Simulation summary

crystal	space group	case	theory	result
Ni2InAlO5	P21	-	HSE06	calculated VBM–CBM gap 3.38 eV
Fe2 O9 W2	Cmc2₁	-	r2SCAN+U	calculated smallest direct gap 2.35 eV
Ag2 Pd5 Si3	P1	-	r2SCAN	net magnetic moment μ 0.00 μB per atom
Ba1 K1 Sb1	F-43m	-	r2SCAN	shear modulus of elasticity 10 GPa; Young's modulus 26 GPa
Bi1 Cd2 Cl7	P2₁	(100) surface	r2SCAN+rVV10	γ_surf 0.19 J m⁻²
Cr1 H7 K2 Mn1	Pca2₁	-	r2SCAN	net magnetic moment μ 0.00 μB per atom
L12 HfPt3	Pm-3m	(221) surface	r2SCAN	γ_surf 2.23 J m⁻²
hexagonal manganese monoantimonide	-	(10-12) surface	r2SCAN	γ_surf 0.70 J m⁻²
Co1 O7 Ta2	P2₁/m	-	r2SCAN+U+rVV10	V/N 11.2 Å³ per atom
Cu3 Ni1 O5	C2/c	-	HSE06	calculated smallest direct gap 0.98 eV; ρ 5.86 g/cc
Rh1 V1	Pm-3m	-	r2SCAN+rVV10	heat of formation -0.29 eV per atom
F8 In1 Nb1	P422	-	r2SCAN+rVV10	V/N 11.8 Å³ per atom